With DFT (r2SCAN), we obtain for Si: the Si(001) surface with 2 P and 2 H added, structure b5d3bf an energy relative to the starting structure of -3.33 eV.
Calculations on SiC: 4H-SiC with 1 B, 2 C and 1 O added, and 1 Si removed, in charge state −1, structure 29fdfd with DFT (r2SCAN) yield an energy relative to the starting structure of -2.22 eV.
With PBEsol, we obtain for HfO2: polar orthorhombic HfO2 with 1 N, 1 Y and 1 H added, and 1 Hf and 1 O removed, in charge state −1, structure fc2a53 an energy relative to the starting structure of -0.61 eV.
With PBEsol, we obtain for Al2O3: α-Al2O3 with 1 C and 1 N added, and 1 Al and 2 O removed, structure f437fa an energy relative to the starting structure of -0.46 eV.
Calculations on Ru: the Ru(0001) surface with 4 N added, structure b5dd9d with PBEsol yield an energy relative to the starting structure of -1.30 eV.
With PBEsol, we obtain for AlN: AlN with 1 B, 1 Sc and 1 H added, and 2 Al removed, in charge state −1, structure 922f94 an energy relative to the starting structure of -1.52 eV.
With DFT (r2SCAN), we obtain for CdTe: CdTe with 1 As and 3 Se added, and 3 Te removed, in charge state +1, structure 92e316 an energy relative to the starting structure of -0.09 eV.
With PBEsol, we obtain for MoS2: monolayer MoS2 with 1 Cl and 1 H added, and 1 S removed, structure 6065c4 an energy relative to the starting structure of -0.39 eV.
With PBEsol, we obtain for Ge: germanium with 1 As added and 2 Ge removed, in charge state +1, structure 82f32a an energy relative to the starting structure of 0.20 eV.
With DFT (r2SCAN), we obtain for SiO2: α-quartz with 2 C and 1 N added, and 2 O removed, in charge state +1, structure 73b4ea an energy relative to the starting structure of -1.34 eV.
With PBEsol, we obtain for GaAs: GaAs with 1 Te added and 3 As removed, in charge state −1, structure f8cd52 an energy relative to the starting structure of -0.82 eV.
Calculations on In2O3: In2O3 with 4 O added, in charge state −2, structure fde5b9 with PBEsol yield an energy relative to the starting structure of 2.14 eV.
With PBEsol, we obtain for GaN: GaN with 2 Ga and 1 Mg added, in charge state +2, structure c1a3cd an energy relative to the starting structure of -0.21 eV.
With PBEsol, we obtain for TiN: the TiN(001) surface with 1 Hf, 1 N and 2 H added, structure 93dc1a an energy relative to the starting structure of -4.98 eV.
Calculations on Cu: the Cu(111) surface with 1 Cl, 2 Cu and 1 S added, structure fe64d2 with PBEsol yield an energy relative to the starting structure of -0.12 eV.